Calculated properties

a free-standing (001) film of 6 cation layers cut from monoclinic (P21/c) ZrO2 (2×1 cell, bare, doped with 2 Ga for Zr and 1 O vacancy per 54 Å² cell, dopants in the outermost cation layer) was studied in one-shot HSE06 on r2SCAN+rVV10 orbitals and geometries (remark: the same calculation in r2SCAN+rVV10 missed its lab check; the doped film is only metastable with the dopants in the middle), where its E$_{seg}$(Ga) vs. slab center, negative means segregation is favored equals -0.921 eV per Ga.

Within r2SCAN on r2SCAN+rVV10 geometries, an m-Hf$_{0.5}$Zr$_{0.5}$O$_{2}$ ($\bar{1}$11) slab in vacuum (P21/c, 6 cation layers) (Hf and Zr in alternate planes, bare, 2 Ga on Hf sites and 1 O vacancy per 44 Å² cell, dopants in the outermost cation layer) (remark: the same calculation in r2SCAN+rVV10 missed its lab check) is found to have an E$_{seg}$(Ga) vs. slab center, negative means segregation is favored of -0.784 eV per Ga.